## alpha-aluminum(III) oxide (#167), C–N defect pair (C_O–N_O), charge -1, atom: Al with 4 O at 1.82 to 2.29 Å, 1 N at 1.83 Å and 1 C at 1.94 Å, 1.8 Å from the defect
PBEsol ΔSCF on r²SCAN geometries results
remark: such values missed their lab check, which had only other elements
ΔBE(Al 2p) vs. defect-free bulk: -1.73 eV

## amorphous HfO2 between Ti3AlC(001) electrodes, Al atom (bonded to 1 O at 1.85 Å and 7 Ti at 2.85 to 3.22 Å; in the electrode's outer plane) in a stack
PBEsol ΔSCF on r²SCAN geometries results
remark: atoms' shifts narrowly missed their lab check; one small model of the interface; the stack's own moments are left out; the frozen core made Al's shifts 12% off in test molecules
Al 2p BE shift vs. the electrode-interior average: 0.69 eV
Al 2p XPS shift (initial-state part, referenced to the average peak position inside the electrode): 0.61 eV
Al 2p final-state shift (screening part only) relative to the electrode-interior mean: 0.08 eV

## wurtzite zinc monoxide (#186), Al–vacancy defect pair (Al_Zn–Vac_Zn), charge -1, atom: Al with 4 O at 1.73 to 1.80 Å, part of the defect
r²SCAN ΔSCF results
remark: such values missed their lab check, which had only other elements
Al 2p core-level binding energy shift relative to substitutional Al on the Zn site in charge state +1: -1.03 eV
initial-state contribution to the Al 2p core-level shift relative to substitutional Al on the Zn site in charge state +1: -1.05 eV
final-state relaxation contribution to the Al 2p BE shift (reference: Al on the Zn sublattice at charge +1): 0.02 eV

## elemental silicon-I, Al–vacancy defect pair (Al_Si–Vac_Si), charge +1, atom: Al with 6 Si at 2.77 to 2.83 Å, part of the defect
PBEsol ΔSCF on r²SCAN geometries results
remark: such values missed their lab check, which had only other elements; HSE06 may give another structure; one k-point can split like atoms by about 0.3 eV; less sure, as charge may have moved towards the hole
Al 2p core-level binding energy shift relative to substitutional Al on the Si site in charge state -1: 1.91 eV

## wurtzite aluminium nitride, Si at the Al position (Si_Al), charge +1, atom: Al with 4 N at 1.87 to 1.95 Å, 3.1 Å from the defect
PBEsol ΔSCF on r²SCAN geometries results
remark: such values missed their lab check, which had only other elements
ΔBE(Al 2p) vs. defect-free bulk: 0.62 eV

## monoclinic gallium sesquioxide, Al–O defect pair (Al_Ga–O_i), charge 0, on the Ga site with 6 O at 1.94 to 2.07 Å and the O site with 3 Ga at 1.84 to 1.94 Å, atom: Al with 6 O at 1.84 to 2.02 Å, part of the defect
HSE06 ΔSCF on r²SCAN geometries results
remark: such values missed their lab check, which had only other elements
Al 2p core-level binding energy shift relative to substitutional Al on the Ga site in charge state 0: 0.01 eV

## Al2O3 on GaN(0001), Al atom (bonded to 3 O at 1.68 to 1.73 Å; 2.0 Å from the defect's centre; 4.6 Å into the amorphous Al2O3 from the interface at the Ga face (0001) of GaN) at an O vacancy (charge +2; 4.8 Å into the amorphous Al2O3 from the interface at the Ga face (0001) of GaN) in a stack
HSE06 ΔSCF results
remark: atoms' shifts narrowly missed their lab check; one small model of the interface; the glass has partly ordered; includes a wider rearrangement of the stack; the frozen core made Al's shifts 12% off in test molecules; not converged with the cell's size
Al 2p binding energy shift relative to the average inside the defect-free amorphous Al2O3: 1.67 eV

## amorphous ZrO2 on amorphous Al2O3, Al atom (bonded to 4 O at 1.73 to 1.75 Å; 5.6 Å into the amorphous Al2O3 from the interface) in a stack
PBEsol ΔSCF on HSE06 geometries results
remark: atoms' shifts narrowly missed their lab check; one small model of the interface; the frozen core made Al's shifts 12% off in test molecules
Al 2p core-level shift with respect to the mean binding energy in the a-Al2O3 interior: -0.27 eV
initial-state ΔBE(Al 2p) vs. mean line in the a-Al2O3 interior: -0.30 eV
electronic relaxation contribution to the Al 2p BE shift from the average over interior aluminum atoms of the amorphous Al2O3: 0.03 eV

## indium gallium zinc oxide (#10), Al–H defect pair (Al_Ga–H_i), Ga and Zn ordered in rows, charge +1, atom: Al with 5 O at 1.80 to 2.02 Å, part of the defect
r²SCAN ΔSCF results
remark: such values missed their lab check, which had only other elements
Al 2p core-level binding energy shift relative to substitutional Al on the Ga site in charge state 0: 0.65 eV
initial-state contribution to the Al 2p core-level shift relative to substitutional Al on the Ga site in charge state 0: 0.62 eV
final-state relaxation contribution to the Al 2p BE shift (reference: Al on the Ga sublattice at charge 0): 0.03 eV

## amorphous Al2O3 on amorphous SiO2, Al atom (bonded to 4 O at 1.70 to 1.80 Å; 2.3 Å from the defect's centre; at the interface) at interstitial H (charge +1; 1.5 Å into the amorphous SiO2 from the interface) in a stack
PBEsol ΔSCF on HSE06 geometries results
remark: atoms' shifts narrowly missed their lab check; one small model of the interface; includes a wider rearrangement of the stack; the frozen core made Al's shifts 12% off in test molecules; not converged with the cell's size
Al 2p binding energy shift relative to the average inside the defect-free amorphous Al2O3: 0.59 eV
initial-state Al 2p CLS vs. the mean line of the defect-free a-Al2O3 interior: 0.32 eV

## amorphous InGaZnO4 with an amorphous Al2O3 overlayer, Al atom (bonded to 1 F at 1.73 Å and 3 O at 1.74 to 1.75 Å; bonded to the added F; 3.7 Å into the amorphous Al2O3 from the interface) at an O vacancy with added F (charge +1; 2.3 Å into the amorphous Al2O3 from the interface) in a stack
r²SCAN ΔSCF on HSE06 geometries results
remark: atoms' shifts narrowly missed their lab check; one small model of the interface; the frozen core made Al's shifts 12% off in test molecules
Al 2p binding energy shift relative to the average inside the defect-free amorphous Al2O3: 0.24 eV

## amorphous Si3N4 with an amorphous Al2O3 overlayer, Al atom (bonded to 3 O at 1.77 to 1.89 Å and 1 N at 1.83 Å; 0.4 Å into the amorphous Al2O3 from the interface) in a stack
HSE06 ΔSCF results
remark: atoms' shifts narrowly missed their lab check; one small model of the interface; the frozen core made Al's shifts 12% off in test molecules
Al 2p core-level shift with respect to the mean binding energy in the a-Al2O3 interior: -0.56 eV